Calculated properties

When BaMgAl in No. 139 (+2% uniaxial deformation along [110]) is calculated with HSEsol, the density of states within about 0.2 eV of the Fermi level is 0.574 states/eV per atom, the energy relative to the unstrained cell is 1.951 meV/atom and the uniaxial stress, positive in tension is 0.924 GPa.